DFT results

## In-Ga-Zn oxide (amorphous, 3:1:2 metal atomic ratio), O atom (bonded to 1 In and 3 Zn; to 1 In and 4 Zn without the defect; 2.91 Å from the defect) at an O vacancy holding one H (charge -1; as H on metal; the missing O was bonded to 2 In, 1 Ga and 1 Zn; nearest metals Zn at 1.9 Å, Ga at 2.0 Å, In at 2.1 Å, In at 2.4 Å and Ga at 3.4 Å)
r²SCAN results
remark: not checked against measurements; a learned potential made the glass; it may ionize in a larger cell; metals trap two of the electrons, and in HSE06 such forms are almost never as stable as charge +1; without the cell's charged background, about 0.2 eV higher per unit of positive charge; with the core hole its sign may differ
O 1s BE shift (initial state only) vs. mean O BE of the defect-free film: 0.02 eV
initial-state oxygen 1s core-electron binding energy minus that of the same atom without the defect: 0.15 eV